Computed values

the aqueous cleavage of the Si-P bond of SiF3-PH2 (a cluster model of phosphorus-doped silicon) by F⁻, 3 further explicit waters, etchant at 1 mol/L, associative path
functional: DLPNO-CCSD(T)/CBS//B3LYP-D4 plus ωB97M-V/SMD solvation
remark: this method missed its lab check; no saddle was found, so a constrained structure stands in for it; in ωB97M-V/SMD it lies below a neighboring minimum, so is no barrier from that side
Gibbs energy of the first transition state relative to the separated reactants (Si-F forms, 25 °C): 36.4 kJ/mol

the aqueous cleavage of the B-N bond of B(NH2)(OH)-NHB(NH2)2 (a cluster model of boron nitride) by water (helped by H3PO4), 3 further explicit waters, etchant at 1 mol/L, associative path
functional: LC-ωPBE-D3(BJ)/SMD//B3LYP-D4
remark: this method missed its lab check; no saddle was found, so a constrained structure stands in for it
Gibbs energy of the first transition state relative to the separated reactants (B-O forms, 25 °C): 30.5 kJ/mol

Si(SiH3)2(OH)-H + H2O2 + HF reaction in water oxidizing the Si-H bond (silicon cluster model), stepwise oxidation mechanism, with 3 additional explicit waters, etchant as a preformed complex at 1 M
functional: ωB97M-V/SMD//B3LYP-D4
remark: this method missed its lab check; in ωB97M-V/SMD it lies below a neighboring minimum, so is no barrier from that side
Gibbs energy of the first transition state relative to the separated reactants (Si-O forms and H transfer, 25 °C): 67.3 kJ/mol

aqueous H2O2 oxidation of Si(OH)2F-CH2SiH3 at its Si-C bond (cluster model of SiC or SiCO), 3 extra explicit H2O, [etchant] = 1 M, multistep oxidation pathway
functional: r2SCAN-D4/SMD//B3LYP-D4
remark: this method missed its lab check; in ωB97M-V/SMD it lies below a neighboring minimum, so is no barrier from that side
Gibbs energy of the first transition state relative to the separated reactants (Si-O forms and H transfer, 25 °C): 46.0 kJ/mol

the aqueous cleavage of the Y-O bond of Y(OH)2(H2O)-OSi(OH)3 (a cluster model of a silicate of Y) by F⁻, 3 further explicit waters, etchant at 1 mol/L, a path on which the metal first binds the new group
functional: PBE0-D3(BJ)/SMD//B3LYP-D4
remark: this method missed its lab check; includes the metal's uptake of water; the metal may hold too few waters; forms with a further bridge, which can be much lower, were left out
Gibbs energy of the first transition state relative to the separated reactants (Y-F forms, 25 °C): -4.5 kJ/mol
Gibbs energy of the intermediate relative to the separated reactants (with the bond whole and a new group other than water on the metal, 25 °C): -45.9 kJ/mol
Gibbs energy of the second transition state relative to the separated reactants (Y-O breaks, 25 °C): -12.4 kJ/mol
Gibbs energy of the product complex relative to the separated reactants (25 °C): -39.0 kJ/mol

Ga-N bond oxidation in an aqueous medium with Br2 as the oxidizing agent (GaN represented by a GaCl2(H2O)-NH2 cluster), 3 extra explicit H2O, [etchant] = 1 M, multistep oxidation pathway
functional: r2SCAN-D4/SMD//B3LYP-D4
remark: this method missed its lab check; no saddle was found, so a constrained structure stands in for it; includes the metal's uptake of water; the metal may hold too few waters
Gibbs energy of the first transition state relative to the separated reactants (N-Br forms, 25 °C): 91.0 kJ/mol

aqueous cleavage of the Si-O bond of Si((CH2)3NH2)(OH)2-OSiH3 (a cluster model of a low-k film or a silane's monolayer) by acid hydrolysis with H3O⁺, 3 additional explicit water molecules, 1 M etchant, associative mechanism
functional: ωB97M-V/C-PCM//B3LYP-D4
remark: this method missed its lab check; a structure keeps a stray imaginary mode
Gibbs energy of the first transition state relative to the separated reactants (Si-O forms, 25 °C): 14.3 kJ/mol

reaction of the OH⁻ anion with SiF3–OSiH3 (model compound for SiO2) that cleaves the Si–O linkage in water, cluster-continuum, 1 added explicit waters, etchant at 1 M, addition–elimination via an adduct
functional: PBE0-D3(BJ)/SMD//B3LYP-D4
remark: this method missed its lab check; no saddle was found, so a constrained structure stands in for it; with so few waters the separated reactants lie too high, so the etchant seems too reactive
Gibbs energy of the first transition state relative to the separated reactants (Si-O forms and H transfer, 25 °C): 30.8 kJ/mol

hydrolysis of the Ge–O bond of Ge(OH)3-OSiH3 (a cluster model of SiGe oxide) in aqueous solution, microsolvated by 4 additional waters, in pure water, associative channel
functional: LC-ωPBE-D3(BJ)/SMD//B3LYP-D4
remark: this method missed its lab check; in ωB97M-V/SMD it lies below a neighboring minimum, so is no barrier from that side
Gibbs energy of the first transition state relative to the separated reactants (Ge-O forms, 25 °C): 37.8 kJ/mol
Gibbs energy of the second transition state relative to the separated reactants (2 H transfers, 25 °C): 55.1 kJ/mol
Gibbs energy of the third transition state relative to the separated reactants (H transfer, 25 °C): 54.4 kJ/mol
Gibbs energy of the fourth transition state relative to the separated reactants (Ge-O breaks, 25 °C): 43.8 kJ/mol

the aqueous cleavage of the Sn-O bond of Sn(CH3)(OH)2-OSn(OH)2CH3 (a cluster model of a tin-oxo resist) by acetic acid, 3 further explicit waters, etchant at 1 mol/L, a path on which the metal first binds the new group
functional: ωB97M-V/SMD//B3LYP-D4
remark: this method missed its lab check; the vibrations don't confirm a saddle; includes the metal's uptake of water; the metal may hold too few waters; forms with a further bridge, which can be much lower, were left out
Gibbs energy of the first transition state relative to the separated reactants (Sn-O forms and H transfer, 25 °C): -9.8 kJ/mol

hydrolytic cleavage of the Si–O bond in aqueous Si(OH)3-OH, microsolvated by 2 additional waters, in pure water, associative channel
functional: PBE0-D3(BJ)/SMD//B3LYP-D4
remark: this method missed its lab check; in ωB97M-V/SMD it lies below a neighboring minimum, so is no barrier from that side
Gibbs energy of the first transition state relative to the separated reactants (Si-O forms and 2 H transfers, 25 °C): 87.5 kJ/mol
Gibbs energy of the second transition state relative to the separated reactants (Si-O breaks and 2 H transfers, 25 °C): 88.1 kJ/mol

aqueous cleavage of the Si-O bond of Si(OH)3-OC(O)CH3 (a cluster model of deposited SiO2) by water (helped by H3PO4), 3 additional explicit water molecules, 1 M etchant, associative mechanism
functional: ωB97M-V/SMD//B3LYP-D4
remark: this method missed its lab check; no saddle was found, so a constrained structure stands in for it; in ωB97M-V/SMD it lies below a neighboring minimum, so is no barrier from that side
Gibbs energy of the first transition state relative to the separated reactants (Si-O forms, 25 °C): 39.6 kJ/mol

aqueous cleavage of the Ge-O bond of Ge(GeH3)3-OH (a cluster model of germanium) by water, microsolvated by 3 additional waters, in pure water, associative channel
functional: PBE0-D3(BJ)/SMD//B3LYP-D4
remark: this method missed its lab check; in ωB97M-V/SMD it lies below a neighboring minimum, so is no barrier from that side
Gibbs energy of the first transition state relative to the separated reactants (Ge-O forms and 2 H transfers, 25 °C): 104.4 kJ/mol
Gibbs energy of the second transition state relative to the separated reactants (Ge-O breaks and 2 H transfers, 25 °C): 103.5 kJ/mol

aqueous acid attack by H3O⁺ on cluster-modeled SiO2 (Si(OSiH3)F2-OSiH3) with hydrolytic Si-O bond rupture, cluster-continuum, 1 added explicit waters, etchant at 1 M, addition–elimination via an adduct
functional: ωB97M-V/C-PCM//B3LYP-D4
remark: this method missed its lab check; in ωB97M-V/SMD it lies below a neighboring minimum, so is no barrier from that side; with so few waters the separated reactants lie too high, so the etchant seems too reactive
Gibbs energy of the first transition state relative to the separated reactants (Si-O forms, 25 °C): 88.5 kJ/mol

the aqueous cleavage of the Si-Si bond of Si(SiH3)F2-SiH3 (a cluster model of silicon) by OH⁻, 6 further explicit waters, etchant at 1 mol/L, associative path
functional: r2SCAN-D4/SMD//B3LYP-D4
remark: this method missed its lab check; in ωB97M-V/SMD it lies below a neighboring minimum, so is no barrier from that side
Gibbs energy of the first transition state relative to the separated reactants (Si-O forms and H transfer, 25 °C): 18.6 kJ/mol

Ga–O scission in Ga2O3 by NH2OH(aq) (attacking atom: O, cluster model: Ga(OH)2(H2O)-OGa(OH)2(H2O)), explicit solvation by 3 further H2O, 1 mol dm⁻³ etchant, mechanism in which the metal first coordinates the new ligand
functional: r2SCAN-D4/SMD//B3LYP-D4
remark: this method missed its lab check; includes the metal's uptake of water; the metal may hold too few waters; forms with a further bridge, which can be much lower, were left out
Gibbs energy of the first transition state relative to the separated reactants (Ga-O forms and H transfer, 25 °C): -7.8 kJ/mol
Gibbs energy of the intermediate relative to the separated reactants (with the bond whole and a new group other than water on the metal, 25 °C): -24.3 kJ/mol
Gibbs energy of the second transition state relative to the separated reactants (Ga-O breaks, 25 °C): 1.2 kJ/mol

Si–Ge bond scission in aqueous SiH(OH)2-GeH3, a molecular model of SiGe, by H2O with the aid of H3PO4, 3 additional explicit water molecules, 1 M etchant, associative mechanism
functional: ωB97M-V/SMD//B3LYP-D4
remark: this method missed its lab check; in ωB97M-V/SMD it lies below a neighboring minimum, so is no barrier from that side
Gibbs energy of the first transition state relative to the separated reactants (Si-O forms and H transfer, 25 °C): 81.1 kJ/mol
Gibbs energy of the third transition state relative to the separated reactants (H transfer, 25 °C): 56.9 kJ/mol

H3O⁺-assisted cleavage of the Si-Si bond in the silicon model cluster Si(SiH3)2F-SiH3 by HF in water, 3 more waters included explicitly, 1 mol dm⁻³ etchant with its components already associated, proceeds associatively
functional: PBE0-D3(BJ)/SMD//B3LYP-D4
remark: this method missed its lab check; in ωB97M-V/SMD it lies below a neighboring minimum, so is no barrier from that side
Gibbs energy of the first transition state relative to the separated reactants (Si-F forms and 2 H transfers, 25 °C): 63.3 kJ/mol

In–P bond cleavage in In(OH)2(H2O)-PH2 (a cluster model of InP) by H2SO4 in aqueous solution, via initial addition of the incoming ligand to the metal, 1 M etchant as a preformed complex, 3 added explicit waters
functional: ωB97M-V/C-PCM//B3LYP-D4
remark: this method missed its lab check; includes the metal's uptake of water; the metal may hold too few waters
Gibbs energy of the first transition state relative to the separated reactants (H transfer, 25 °C): -27.8 kJ/mol
Gibbs energy of the first intermediate relative to the separated reactants (with the bond whole and no new group other than water on the metal, 25 °C): -66.9 kJ/mol
Gibbs energy of the second transition state relative to the separated reactants (In-O forms, 25 °C): -27.3 kJ/mol
Gibbs energy of the third transition state relative to the separated reactants (In-P breaks, 25 °C): -61.4 kJ/mol

Sn–O bond cleavage in SnF3-OSn(OH)3 (a cluster model of SnO2) by H3PO4 in aqueous solution, explicit solvation by 3 further H2O, 1 mol dm⁻³ etchant, mechanism in which the metal first coordinates the new ligand
functional: ωB97M-V/SMD//B3LYP-D4
remark: this method missed its lab check; no saddle was found, so a constrained structure stands in for it; includes the metal's uptake of water; the metal may hold too few waters; forms with a further bridge, which can be much lower, were left out
Gibbs energy of the first transition state relative to the separated reactants (Sn-O forms, 25 °C): -119.7 kJ/mol
Gibbs energy of the second transition state relative to the separated reactants (Sn-O breaks, 25 °C): -114.1 kJ/mol

reaction of neutral HF with SiF3-CF3 in water that breaks the Si-C bond (cluster model of an as-made or post-plasma low-k film), 3 additional explicit water molecules, 1 M etchant, associative mechanism
functional: ωB97M-V/C-PCM//B3LYP-D4
remark: this method missed its lab check; no saddle was found, so a constrained structure stands in for it; in ωB97M-V/SMD it lies below a neighboring minimum, so is no barrier from that side
Gibbs energy of the first transition state relative to the separated reactants (Si-F forms and 2 H transfers, 25 °C): 35.8 kJ/mol

aqueous H2O2 oxidizing the Si-Si bond of the silicon model cluster SiF3-SiF3, 3 extra explicit H2O, [etchant] = 1 M, multistep oxidation pathway
functional: ωB97M-V/SMD//B3LYP-D4
remark: this method missed its lab check; in ωB97M-V/SMD it lies below a neighboring minimum, so is no barrier from that side
Gibbs energy of the first transition state relative to the separated reactants (Si-O forms, 25 °C): 1.8 kJ/mol
Gibbs energy of the second transition state relative to the separated reactants (25 °C): 1.5 kJ/mol
Gibbs energy of the fourth transition state relative to the separated reactants (Si-O forms and H transfer, 25 °C): -12.9 kJ/mol

the aqueous oxidation of the Ge-Ge bond of GeH2(OH)-GeH3 (a cluster model of germanium) by ClO⁻, 3 further explicit waters, etchant at 1 mol/L, multistep oxidation
functional: ωB97M-V/C-PCM//B3LYP-D4
remark: this method missed its lab check; no saddle was found, so a constrained structure stands in for it; in ωB97M-V/SMD it lies below a neighboring minimum, so is no barrier from that side
Gibbs energy of the first transition state relative to the separated reactants (Ge-O forms, 25 °C): 30.5 kJ/mol

water-induced splitting of the Si–N linkage of SiF3-NHSiH3 (a molecular model of silicon nitride) in aqueous media, microsolvated by 4 additional waters, in pure water, associative channel
functional: PBE0-D3(BJ)/SMD//B3LYP-D4
remark: this method missed its lab check; no saddle was found, so a constrained structure stands in for it
Gibbs energy of the first transition state relative to the separated reactants (Si-O forms, 25 °C): 27.1 kJ/mol
Gibbs energy of the fourth transition state relative to the separated reactants (Si-N breaks, 25 °C): -1.7 kJ/mol